DFT results

RPBE at r2SCAN's lattice predicts that an O–O defect pair (Oᵢ–Oᵢ) in alpha-quartz silica (P3₂21, No. 154) (charge state 0, C1 symmetry) has an O-O bond distance at the defect site of 1.218 Å.

LAK on r2SCAN geometries gives a Ga atom (bonded to 5 O at 1.88 to 1.99 Å) in InGaZnO₄ (amorphous, quench rate = 270 K/ps) (pristine structure from quench run 4) (remark: such values missed their lab check; a learned potential made the glass) a C_Q(⁷¹Ga) of 9.3 MHz.

HSE06 gives a Sr dopant on a Hf site (SrHf) in ferroelectric orthorhombic hafnium oxide (remark: a further charge may be stable) a max. stable charge state q of 2 e and a lower end of the stable charge-state range of -2 e.

HSE06-D3(BJ)//r2SCAN+rVV10 gives the reaction Si-H* + SiMe3(NC4H8) → Si-SiMe3* + pyrrolidine (ligand exchange on a hydrogen-ended surface) on Si(100) (2×1) surface with two H per dimer, one on each dimer atom (1.18 nm² simulation cell) (remark: not checked against measurements) an adsorption energy before reaction (negative if bound) of -0.65 eV, an energy of the separated products relative to the separated reactants of -0.09 eV, an E_rxn with the gaseous product still adsorbed, relative to the separated reactants of -0.51 eV and an energy required to desorb the gaseous product of 0.43 eV.

transition-state theory on rev-vdW-DF2//r2SCAN+rVV10 gives the reaction [C7H5O]* + Ru(tmm)(CO)3 → [C7H5O]Ru(tmm)(CO)2* + CO (Ru(tmm)(CO)3 = tricarbonyl(trimethylenemethane)ruthenium) at a full inhibitor layer of benzaldehyde (bound by benzaldehyde → C7H5O* + ½ H2; 2.5 per nm²) on clean Ru(0001) surface (1.57 nm² surface unit cell, gas-phase pressure of 10 Pa) (remark: not checked against measurements; an unconfirmed saddle; with estimated vibrations) a common logarithm of the net per-site reaction rate in s⁻¹ at 150 °C, competition from other reactions ignored of -14.9, a common logarithm of the net per-site reaction rate in s⁻¹ at 250 °C, competition from other reactions ignored of -12.3 and a common logarithm of the net per-site reaction rate in s⁻¹ at 350 °C, competition from other reactions ignored of -10.5.